DFT results

We ran r2SCAN on carbon trapped by the silicon vacancy in VSi2 in P6222 (C with 5 Si and 5 V neighbors) (remark: not checked against measurements) and found that its vacancy trapping energy of interstitial carbon neglecting zero-point energy (positive when trapping is favorable) is 1.74 eV and its vacancy trapping energy of interstitial carbon with zero-point correction (positive when trapping is favorable) is 1.80 eV.
We ran r2SCAN on C trapped at a vacancy of Ru in RuTi in Pm-3m (C next to 1 Ru and 4 Ti) (remark: not checked against measurements) and found that its vacancy trapping energy of interstitial carbon neglecting zero-point energy (positive when trapping is favorable) is 0.99 eV and its vacancy trapping energy of interstitial carbon with zero-point correction (positive when trapping is favorable) is 1.00 eV.
When C trapped at a vacancy of O in IrO2 in P42/mnm (C next to 3 Ir and 1 O) is calculated with r2SCAN+rVV10 on rescaled r2SCAN geometries (remark: not checked against measurements), the vacancy trapping energy of interstitial carbon neglecting zero-point energy (positive when trapping is favorable) is 4.56 eV and the trapping energy of interstitial carbon at the vacancy (positive if trapping is favourable, including r2SCAN zero-point energy) is 4.57 eV.